DFT results

When the barium indium gallium oxide Ba6InGaO10 (I-42m) (+1.5% biaxial strain in the (001) plane) is calculated with PBEsol, the volume is 17.5 Å³ per atom.
We ran HSE06 on Ga4As3Bi (P-43m) (remark: doubtful: it includes the strain energy of another functional's geometry) and found that its formation energy is -0.31 eV per atom.
When GdScO2 (R-3m) (at 12 GPa) is calculated with SCAN+rVV10, the volume is 15.7 Å³ per atom.
When Ba2La2O2S3 (C2/m) is calculated with SevenNet-0 (machine-learned potential), the formation energy is -2.56 eV per atom.
We ran GFN1-xTB (tight binding) on NaCl-type GaN (-1% uniaxial strain along [001]) and found that its energy relative to the unstrained cell is 0.646 meV/atom and its uniaxial stress, positive in tension is -1.922 GPa.
When Cu4SSeTe2 (P3m1) (+1% biaxial strain in the (10-10) plane) is calculated with r2SCAN (remark: without LO-TO splitting), the highest zone-center phonon is 271 cm⁻¹.
We ran HSEsol on Y2SnS (R-3m) and found that its lowest optical phonon at the zone centre (negative if imaginary) is 101.5 cm⁻¹.
When the iron cobalt aluminum silicide Fe5CoAl3Si3 (Imm2) is calculated with MACE-MPA-0 (machine-learned potential), the formation energy is -0.49 eV per atom.
We ran PET-MAD-S 1.6 (machine-learned potential) on In3BP3Sb (Amm2) and found that its elastic Debye temperature is 307.7 K.
When intermetallic NbWMo4 (Cmmm) is calculated with AM05, the density of states within about 0.2 eV of the Fermi level is 0.501 states/eV per atom.
We ran MACE-MPA-0 (machine-learned potential) on the copper zinc telluride CuZn3Te4 (P-43m) (-1% biaxial strain in the (110) plane) and found that its lowest optical phonon at the zone centre (negative if imaginary) is 47.99 cm⁻¹.
When the sodium potassium rubidium fluoride NaK2Rb2F5 (C2/m) is calculated with r2SCAN, the electron effective mass is 0.52 electron masses.